DFT results

At the rev-vdW-DF2 level, an ordered monolayer of the carboxylic acid C13H10O2 (R-COOH → RCOO* + ½ H2, R = biphenyl-4-yl) on Cu(111) (clean surface) (5.21 molecules/nm², 2 per cell) (remark: not checked against measurements) shows an energy change per molecule on reaction of the gas with the uncoated surface (negative if energy is released) of -1.13 eV, an areal reaction energy ΔE/A (uncoated surface and gas as reference, ΔE < 0 favorable) of -5.9 eV/nm² and a work function of the unfunctionalized surface of 5.08 eV.